First-principles data

Task: estimate the LDA result for a neutral C interstitial in AlB2-type TiB2 (P6/mmm) (24-atom cell, B-rich) (remark: doubtful: it includes the strain energy of another functional's geometry).
Answer: ΔE$_f$ 5.56 eV

Q: What does r²SCAN give for a neutral vacant Al site in ScBi$_2$AlO$_6$ (R3) (40-atom cell, from the pure elements)?
A: The ΔE$_f$ is 11.23 eV.

Q: What does vdW-DF-cx give for the neutral H interstitial in Sc$_2$Ge$_2$Te$_5$ (P$\bar{3}$m1) (36-atom cell, from the pure elements) (remark: doubtful: it includes the strain energy of another functional's geometry)?
A: The ΔE$_f$ is 1.95 eV.

Task: estimate the GGA-PBEsol result for a neutral vacant N site (site 6 of 8) in GeSi$_5$N$_8$ (Pm) (28-atom cell, from the pure elements).
Answer: ΔE$_f$ 5.62 eV

Q: What does SevenNet-l3i5 (machine-learned potential) give for a neutral Si vacancy in FeB-type LaSi (Pnma) (32-atom cell, Si-rich)?
A: The ΔE$_f$ is 1.89 eV.

Q: What does TPSS give for neutral Mg on the Zn site in MgZnO$_2$ (R$\bar{3}$m) (32-atom cell, from the pure elements) (remark: doubtful: it includes the strain energy of another functional's geometry)?
A: The ΔE$_f$ is -2.92 eV.

Q: What does PET-MAD-S 1.6 (machine-learned potential) give for a neutral S interstitial in HfSSe (P-6m2) (24-atom cell, from the pure elements) (remark: doubtful: it includes the strain energy of another functional's geometry)?
A: The ΔE$_f$ is 0.57 eV.

Task: estimate the GGA-PBE result for a neutral vacant N site (site 6 of 8) in In$_2$GaAlN$_4$ (Cm) (32-atom cell, from the pure elements).
Answer: ΔE$_f$ 2.54 eV

Q: What does GGA-PBE give for a neutral Nb vacancy in fluorite-type NbH2 (Fm-3m) (48-atom cell, Nb-rich)?
A: The ΔE$_f$ is 1.51 eV.

Q: What does SCAN give for a neutral vacant Sn site in SrInSn (P6$_3$/mmc) (36-atom cell, from the pure elements) (remark: doubtful: it includes the strain energy of another functional's geometry)?
A: The ΔE$_f$ is 1.39 eV.

Q: What does WC give for a neutral Ga-on-In antisite in CuPt-ordered InGaP2 (R3m) (28-atom cell, from the pure elements) (remark: doubtful: it includes the strain energy of another functional's geometry)?
A: The ΔE$_f$ is -0.41 eV.

Q: What does LDA give for a neutral vacant Cl site (2-fold site) in HfCl$_4$ (P$\bar{1}$) (30-atom cell, Cl-rich)?
A: The ΔE$_f$ is 4.77 eV.

Q: What does LDA give for a neutral vacant Bi site in Na$_3$BiO$_4$ (P2/c) (32-atom cell, from the pure elements) (remark: doubtful: it includes the strain energy of another functional's geometry)?
A: The ΔE$_f$ is 11.62 eV.

Q: What does SevenNet-0 (machine-learned potential) give for a neutral vacant N site (site 2 of 6) in InGa$_2$Al$_3$N$_6$ (Cm) (36-atom cell, from the pure elements)?
A: The ΔE$_f$ is 4.57 eV.

Q: What does MACE-MPA-0+D3(BJ) (machine-learned potential) give for neutral In on the Al site in ZnAlInSe$_4$ (I$\bar{4}$) (35-atom cell, from the pure elements)?
A: The ΔE$_f$ is 0.88 eV.

Q: What does PET-OMAD-S (machine-learned potential) give for neutral In on the P site in rock-salt InP (32-atom cell, In-rich)?
A: The ΔE$_f$ is 0.56 eV.

Task: estimate the optB86b-vdW result for a neutral Pt vacancy in TiPtS4 (P-3m1) (24-atom cell, from the pure elements) (remark: doubtful: it includes the strain energy of another functional's geometry).
Answer: ΔE$_f$ 3.74 eV

Task: estimate the optB88-vdW result for a neutral vacant Hf site in HfZrS$_2$Te$_2$ (P3m1) (24-atom cell, from the pure elements) (remark: doubtful: it includes the strain energy of another functional's geometry).
Answer: ΔE$_f$ 4.70 eV

Task: estimate the GGA-PBEsol result for a neutral vacant N site (site 2 of 4) in TiMoN$_2$ (P3m1) (32-atom cell, from the pure elements).
Answer: ΔE$_f$ 2.23 eV

Task: estimate the revPBE result for a neutral Se vacancy (6-fold site) in Sc2Se2Te (R3m) (under -1% of biaxial strain in the (0001) plane, 35-atom cell, from the pure elements) (remark: doubtful: it includes the strain energy of another functional's geometry).
Answer: ΔE$_f$ 3.80 eV

Task: estimate the SevenNet-l3i5 (machine-learned potential) result for a neutral vacant Ga site (site 2 of 3) in InGa$_3$O$_6$ (R3) (40-atom cell, from the pure elements).
Answer: ΔE$_f$ 8.44 eV

Task: estimate the optB88-vdW result for the neutral O interstitial in Ti$_2$Al$_5$ (R$\bar{3}$m) (28-atom cell, Ti-rich) (remark: doubtful: it includes the strain energy of another functional's geometry).
Answer: ΔE$_f$ -5.86 eV

Task: estimate the SevenNet-l3i5 (machine-learned potential) result for the neutral H interstitial in B$_2$PAs (P$\bar{4}$m2) (32-atom cell, from the pure elements).
Answer: ΔE$_f$ 0.95 eV

Task: estimate the PET-OMat-S (machine-learned potential) result for the neutral Cu interstitial in GeSiC$_2$ (R3m) (28-atom cell, from the pure elements).
Answer: ΔE$_f$ 3.97 eV

Task: estimate the MACE-MPA-0 (machine-learned potential) result for a neutral vacant Nb site in NbMoSe$_4$ (Cm) (36-atom cell, from the pure elements) (remark: doubtful: it includes the strain energy of another functional's geometry).
Answer: ΔE$_f$ 3.89 eV

Q: What does LDA give for a neutral Te vacancy in PbTe (I4/mmm) (under +1% of biaxial strain in the (001) plane, 32-atom cell, Pb-rich) (remark: doubtful)?
A: The ΔE$_f$ is 1.42 eV.

Task: estimate the GGA-PBE result for neutral Sn on the Mg site in Mg$_4$SnSiO$_8$ (F$\bar{4}$3m) (28-atom cell, from the pure elements).
Answer: ΔE$_f$ 5.18 eV

Task: estimate the r²SCAN result for a neutral vacant Sn site (next to 4 Sn) in SiSn (P3m1) (24-atom cell, Si-rich) (remark: doubtful: it includes the strain energy of another functional's geometry).
Answer: ΔE$_f$ 0.80 eV

Q: What does SevenNet-l3i5 (machine-learned potential) give for a neutral vacant Hf site in HfTiO$_4$ (Pc) (24-atom cell, from the pure elements)?
A: The ΔE$_f$ is 15.67 eV.

Task: estimate the GGA-PBEsol result for a neutral vacant Sn site (site 1 of 2) in Sn$_5$SiGe$_6$ (P31m) (36-atom cell, from the pure elements) (remark: doubtful).
Answer: ΔE$_f$ 2.17 eV

Task: estimate the MACE-MPA-0 (machine-learned potential) result for neutral Zr on the Hf site in HfZr$_2$TiN$_4$ (Pmm2) (32-atom cell, from the pure elements).
Answer: ΔE$_f$ 0.29 eV

Q: What does GGA-PBEsol give for neutral Zn on the Ge site (site 1 of 2) in MgZnGe$_2$O$_6$ (R3) (40-atom cell, from the pure elements)?
A: The ΔE$_f$ is 4.49 eV.